formula, space group, case, functional, result
SnPbAs2, R3m, -, rVV10, volume per atom 27.2 Å³ per atom
KMn2F7, Cmmm, -, DFT-HSE06, volume per atom 14.4 Å³ per atom
Mn2Hf3Si4, C2/m, +2.25% isotropic strain within the (001) plane, DFT-r2SCAN, a 9.858 Å; b lattice parameter 4.071 Å; c 7.453 Å; density 8.975 g/cm^3; average nearest-neighbor distance 2.422 Å; d_min(Mn–first shell) 2.256 Å
BaAl2ZrO6, P2_1/c, under an applied pressure of 2.5 GPa, DFT-r2SCAN, directional harmonic mean hole mass ⟨1/mh*⟩⁻¹ 1.500 m_e
Hg2Ga2S3Te, Pm, -, r²SCAN+D4, density of states N(E) averaged over approximately EF ± 0.2 eV 0.123 states/eV per atom
Nb5Cr, Cmmm, -2% isotropic strain within the (001) plane, DFT-PBEsol, density of states N(E) averaged over approximately EF ± 0.2 eV 1.194 states/eV per atom; E_strained − E_unstrained 11.79 meV per atom; average in-plane stress (σxx + σyy)/2 (tensile > 0) -6.064 GPa
Fe2Pt, P-3m1, -, DFT-PBEsol, a 4.174 Å; c 5.134 Å; density 13.15 g/cm^3; average nearest-neighbor distance 2.521 Å; d_min(Fe–first shell) 2.513 Å; first-shell Fe bond distance (max.) 3.008 Å
Sc3RhPd2Ga3, P-62m, -, DFT-HSE06, calculated band gap 0.00 eV